Computed values

ZrCd (space group P4/nmm, #129), (001) surface plane, 8.9 Å thick layer
functional: r²SCAN
average nearest-neighbor distance: 3.083 Å
distance between the top and bottom atomic planes of the slab: 6.479 Å
shortest interatomic distance: 3.082 Å

La₂Au (space group Pnma, #62), (001) surface plane, 4.7 Å thick layer
functional: r²SCAN
average nearest-neighbor distance: 2.888 Å
distance between the top and bottom atomic planes of the slab: 2.733 Å
shortest interatomic distance: 2.888 Å

CdF₂ (space group P4₂/mnm, #136), (110) surface plane, 14.5 Å thick layer
functional: HSE
average nearest-neighbor distance: 2.199 Å
distance between the top and bottom atomic planes of the slab: 13.80 Å
shortest interatomic distance: 2.137 Å

PbBiO2Cl (space group Cmcm), (110) surface, 5.1 Å film
functional: HSE
average nearest-neighbor distance: 2.289 Å
distance between the top and bottom atomic planes of the slab: 3.360 Å
shortest interatomic distance: 2.152 Å

SrCuGaN (space group P4/nmm, #129), (100) surface plane, 11.2 Å thick layer
functional: r²SCAN
average nearest-neighbor distance: 2.142 Å
distance between the top and bottom atomic planes of the slab: 9.577 Å
shortest interatomic distance: 1.786 Å

Hf4AlC2Te (space group P-6m2), (11-20) surface, 5.0 Å film
functional: r²SCAN
average nearest-neighbor distance: 2.340 Å
distance between the top and bottom atomic planes of the slab: 4.793 Å
shortest interatomic distance: 2.143 Å

Ag₂SnS₂Te (space group Cmc2₁, #36), (100) surface plane, 6.1 Å thick layer
functional: HSE
average nearest-neighbor distance: 2.460 Å
distance between the top and bottom atomic planes of the slab: 4.188 Å
shortest interatomic distance: 2.383 Å

MgNi₂In (space group P6₃/mmc, #194), (10-10) surface plane, 11.1 Å thick layer
functional: r²SCAN
average nearest-neighbor distance: 2.462 Å
distance between the top and bottom atomic planes of the slab: 9.745 Å
shortest interatomic distance: 2.346 Å

Ca₂AuO₂Br (space group R-3m, #166), (11-20) surface plane, 5.7 Å thick layer
functional: HSE
average nearest-neighbor distance: 2.213 Å
distance between the top and bottom atomic planes of the slab: 4.476 Å
shortest interatomic distance: 1.998 Å

PdCuZnAl, (110) film, about 11 Å thick, with Ga for the outermost Al
functional: GGA-PBEsol
average nearest-neighbor distance: 2.537 Å
separation of the outermost nuclei along the surface normal: 8.666 Å
shortest interatomic distance between a substituted site and the remainder of the film: 2.550 Å

Zr₃IrGa₅ (space group P-62m, #189), (10-10) surface plane, 23.0 Å thick layer
functional: r²SCAN
average nearest-neighbor distance: 2.620 Å
distance between the top and bottom atomic planes of the slab: 21.73 Å
shortest interatomic distance: 2.531 Å

Au2GaTe3 (space group Cc), (010) surface, 13.1 Å film
functional: r²SCAN
average nearest-neighbor distance: 2.633 Å
distance between the top and bottom atomic planes of the slab: 11.59 Å
shortest interatomic distance: 2.566 Å

Nb₄VGa₃ (space group I4/mcm, #140), (101) surface plane, 4.4 Å thick layer
functional: r²SCAN
average nearest-neighbor distance: 2.571 Å
distance between the top and bottom atomic planes of the slab: 3.170 Å
shortest interatomic distance: 1.968 Å

La4SnSe3 (space group I4/mmm), (100) surface, 9.2 Å film
functional: r²SCAN
average nearest-neighbor distance: 3.038 Å
distance between the top and bottom atomic planes of the slab: 6.597 Å
shortest interatomic distance: 2.929 Å

Hf₃NbCN₂ (space group I4mm, #107), (100) surface plane, 6.7 Å thick layer
functional: r²SCAN
average nearest-neighbor distance: 2.181 Å
distance between the top and bottom atomic planes of the slab: 4.821 Å
shortest interatomic distance: 2.039 Å

Mg₃Si₂ (space group P4₃2₁2, #96), (100) surface plane, 7.8 Å thick layer
functional: r²SCAN
average nearest-neighbor distance: 2.599 Å
distance between the top and bottom atomic planes of the slab: 7.294 Å
shortest interatomic distance: 2.412 Å